magnesium rhodium iridium oxide (MgRh2IrO6) in R3 (at T = 300 K) was studied in r2SCAN, where its phonon frequency below which 50% of the heat is carried for a grain size of 100 nm equals 99 cm-1 and its phonon frequency below which 90% of the heat is carried for a grain size of 100 nm equals 187 cm-1.
MgInCrO4 in P4122 (at 600 K) was studied in r2SCAN+U, where its phonon frequency below which 50% of the heat is carried for a grain size of 100 nm equals 75 cm-1 and its phonon frequency below which 90% of the heat is carried for a grain size of 100 nm equals 201 cm-1.
lutetium molybdenum oxide (Lu2Mo3O12) in C2/c (at T = 300 K) was studied in r2SCAN, where its phonon frequency below which 50% of the heat is carried for a grain size of 100 nm equals 57 cm-1 and its phonon frequency below which 90% of the heat is carried for a grain size of 100 nm equals 330 cm-1.
SrGa2Te2Se2 in Cccm (at 600 K) was studied in r2SCAN+rVV10, where its phonon frequency below which 50% of the heat is carried for a grain size of 100 nm equals 40 cm-1 and its phonon frequency below which 90% of the heat is carried for a grain size of 100 nm equals 111 cm-1.
Within r2SCAN, Na2WO4 in Fd-3m (at 300 K) is found to have a phonon frequency below which 50% of the heat is carried for a grain size of 100 nm of 62 cm-1 and a phonon frequency below which 90% of the heat is carried for a grain size of 100 nm of 338 cm-1.
Within r2SCAN+rVV10, rubidium manganese phosphide (RbMnP) in P4/nmm (at T = 600 K) is found to have a phonon frequency below which 50% of the heat is carried for a grain size of 100 nm of 54 cm-1 and a phonon frequency below which 90% of the heat is carried for a grain size of 100 nm of 131 cm-1.
Within r2SCAN+U, BiMn2O2(PO4) in Pnma (at T = 300 K) is found to have a phonon frequency below which 50% of the heat is carried for a grain size of 100 nm of 59 cm-1 and a phonon frequency below which 90% of the heat is carried for a grain size of 100 nm of 376 cm-1.
Within r2SCAN, KPd2O3 in R-3m (at 300 K) is found to have a phonon frequency below which 50% of the heat is carried for a grain size of 100 nm of 98 cm-1 and a phonon frequency below which 90% of the heat is carried for a grain size of 100 nm of 279 cm-1.
Ho2O2(CN2) in P-3m1 (at T = 300 K) was studied in r2SCAN, where its phonon frequency below which 50% of the heat is carried for a grain size of 100 nm equals 90 cm-1 and its phonon frequency below which 90% of the heat is carried for a grain size of 100 nm equals 183 cm-1.
Within r2SCAN, Sr3BCNCl2 in Pnma (at T = 600 K) is found to have a phonon frequency below which 50% of the heat is carried for a grain size of 100 nm of 73 cm-1 and a phonon frequency below which 90% of the heat is carried for a grain size of 100 nm of 229 cm-1.
Within r2SCAN, MgHf2O5 in Cmcm (at 600 K) is found to have a phonon frequency below which 50% of the heat is carried for a grain size of 100 nm of 73 cm-1 and a phonon frequency below which 90% of the heat is carried for a grain size of 100 nm of 347 cm-1.
ordered Mg0.2Cd0.8O in I-4 (at T = 300 K) was studied in r2SCAN, where its phonon frequency below which 50% of the heat is carried for a grain size of 100 nm equals 47 cm-1 and its phonon frequency below which 90% of the heat is carried for a grain size of 100 nm equals 89 cm-1.
Within r2SCAN, SrGaAsO in P63mc (at 300 K) is found to have a phonon frequency below which 50% of the heat is carried for a grain size of 100 nm of 86 cm-1 and a phonon frequency below which 90% of the heat is carried for a grain size of 100 nm of 154 cm-1.
bismuth zinc scandium oxide (BiZn2ScO6) in R3 (at T = 300 K) was studied in r2SCAN, where its phonon frequency below which 50% of the heat is carried for a grain size of 100 nm equals 60 cm-1 and its phonon frequency below which 90% of the heat is carried for a grain size of 100 nm equals 239 cm-1.
Cu3VTe2S2 in Cmm2 (at 300 K) was studied in r2SCAN, where its phonon frequency below which 50% of the heat is carried for a grain size of 100 nm equals 48 cm-1 and its phonon frequency below which 90% of the heat is carried for a grain size of 100 nm equals 76 cm-1.
cadmium beryllium selenide (CdBeSe2) in Pmc21 (at T = 300 K) was studied in r2SCAN, where its phonon frequency below which 50% of the heat is carried for a grain size of 100 nm equals 56 cm-1 and its phonon frequency below which 90% of the heat is carried for a grain size of 100 nm equals 154 cm-1.
yttrium osmium bromide (Y4OsBr4) in C2/c (at T = 600 K) was studied in r2SCAN+rVV10, where its phonon frequency below which 50% of the heat is carried for a grain size of 100 nm equals 37 cm-1 and its phonon frequency below which 90% of the heat is carried for a grain size of 100 nm equals 111 cm-1.
Within r2SCAN+rVV10, YSbS3 in P21/m (at T = 600 K) is found to have a phonon frequency below which 50% of the heat is carried for a grain size of 100 nm of 59 cm-1 and a phonon frequency below which 90% of the heat is carried for a grain size of 100 nm of 168 cm-1.
Mg3MoN3 in Cmcm (at 300 K) was studied in r2SCAN, where its phonon frequency below which 50% of the heat is carried for a grain size of 100 nm equals 105 cm-1 and its phonon frequency below which 90% of the heat is carried for a grain size of 100 nm equals 287 cm-1.
Within r2SCAN, Cu2ZnSiSeS3 in Cm (at T = 300 K) is found to have a phonon frequency below which 50% of the heat is carried for a grain size of 100 nm of 49 cm-1 and a phonon frequency below which 90% of the heat is carried for a grain size of 100 nm of 96 cm-1.
CsVS2 in C2/c (at 300 K) was studied in r2SCAN+rVV10, where its phonon frequency below which 50% of the heat is carried for a grain size of 100 nm equals 109 cm-1 and its phonon frequency below which 90% of the heat is carried for a grain size of 100 nm equals 321 cm-1.
Within r2SCAN+rVV10, calcium tin telluride (Ca5SnTe6) in C2/m (at T = 300 K) is found to have a phonon frequency below which 50% of the heat is carried for a grain size of 100 nm of 48 cm-1 and a phonon frequency below which 90% of the heat is carried for a grain size of 100 nm of 91 cm-1.
lead actinium gallium oxide (PbAc3Ga5O14) in P321 (at T = 600 K) was studied in r2SCAN, where its phonon frequency below which 50% of the heat is carried for a grain size of 100 nm equals 54 cm-1 and its phonon frequency below which 90% of the heat is carried for a grain size of 100 nm equals 405 cm-1.
Within r2SCAN, indium gallium aluminum oxide (InGa2AlO6) in C2/c (at T = 600 K) is found to have a phonon frequency below which 50% of the heat is carried for a grain size of 100 nm of 89 cm-1 and a phonon frequency below which 90% of the heat is carried for a grain size of 100 nm of 233 cm-1.
Within r2SCAN+U, LaUO2Cl2 in P4mm (at T = 300 K) is found to have a phonon frequency below which 50% of the heat is carried for a grain size of 100 nm of 76 cm-1 and a phonon frequency below which 90% of the heat is carried for a grain size of 100 nm of 361 cm-1.
barium beryllium nitride (BaBe2N2) in I4/mcm (at T = 600 K) was studied in r2SCAN, where its phonon frequency below which 50% of the heat is carried for a grain size of 100 nm equals 345 cm-1 and its phonon frequency below which 90% of the heat is carried for a grain size of 100 nm equals 552 cm-1.
Within r2SCAN+U, monoclinic NaNiO2 (at T = 300 K) is found to have a phonon frequency below which 50% of the heat is carried for a grain size of 100 nm of 171 cm-1 and a phonon frequency below which 90% of the heat is carried for a grain size of 100 nm of 337 cm-1.
Within r2SCAN, Zr3N4 in Fd-3m (at 300 K) is found to have a phonon frequency below which 50% of the heat is carried for a grain size of 100 nm of 103 cm-1 and a phonon frequency below which 90% of the heat is carried for a grain size of 100 nm of 280 cm-1.
Within r2SCAN, strontium magnesium titanium nitride (SrMg3TiN4) in Cm (at T = 300 K) is found to have a phonon frequency below which 50% of the heat is carried for a grain size of 100 nm of 143 cm-1 and a phonon frequency below which 90% of the heat is carried for a grain size of 100 nm of 356 cm-1.
barium calcium gallium arsenide (Ba2CaGa2As4) in C2/m (at T = 600 K) was studied in r2SCAN+rVV10, where its phonon frequency below which 50% of the heat is carried for a grain size of 100 nm equals 47 cm-1 and its phonon frequency below which 90% of the heat is carried for a grain size of 100 nm equals 107 cm-1.
magnesium chromium oxide (MgCrO4) in C2/m (at T = 300 K) was studied in r2SCAN, where its phonon frequency below which 50% of the heat is carried for a grain size of 100 nm equals 123 cm-1 and its phonon frequency below which 90% of the heat is carried for a grain size of 100 nm equals 339 cm-1.
cerium cadmium aluminum sulfide (Ce3CdAlS7) in P63 (at T = 600 K) was studied in r2SCAN, where its phonon frequency below which 50% of the heat is carried for a grain size of 100 nm equals 34 cm-1 and its phonon frequency below which 90% of the heat is carried for a grain size of 100 nm equals 99 cm-1.